Computed values

[r2SCAN+rVV10] amorphous Al2O3 film surface with an areal OH density of 7.2/nm², reaction [C2H5S]* + MoO2Cl2 → Cl* + [C2H5S]MoO2Cl at a full inhibitor layer of ethanethiol (bound by EtSH + OH* → C2H5S* + H2O; 4.5 per nm²), less one molecule per cell,, surface cell area 1.11 nm² (remark: one patch of a glass that a learned potential made; the slab has a lower form): TS bond length of the reacting Mo–S pair = 2.37 Å, TS bond length of the reacting Cl–Al pair = 2.32 Å, TS bond length of the reacting Mo–Cl pair = 2.69 Å, TS bond length of the reacting S–Al pair = 2.86 Å